Calculated properties

According to r2SCAN+SOC, holes in TiSe3 (P21/m) (remark: The undoped crystal's own electrons and holes change the coefficient by 10 μV/K or more up to 10¹⁹ per cm³ at 300 K, up to 10²⁰ at 600 K and up to 10²⁰ at 900 K, and the second set's often at heavier doping and lower temperature too. Those values, of which some even have their sign reversed, hang on the gap, and on giving electrons and holes the same relaxation time. r2SCAN usually makes a gap too narrow. HSE06 gives these bands a gap of 0.46 eV) has a Seebeck coefficient (1e+18 cm⁻³ doping, 600 K) of -129 μV/K, a Seebeck coefficient (1e+19 cm⁻³ doping, 600 K) of -100 μV/K, a Seebeck coefficient (1e+20 cm⁻³ doping, 600 K) of 110 μV/K and a Seebeck coefficient (1e+21 cm⁻³ doping, 600 K) of 80 μV/K. At the r2SCAN meta-GGA level, MgBa2O3 (C2/c, #15) shows a Ba root mean square displacement (1D RMSD) at 298 K of 0.093 Å, a Mg root mean square displacement (1D RMSD) at 298 K of 0.080 Å and an O root mean square displacement (1D RMSD) at 298 K of 0.107 Å.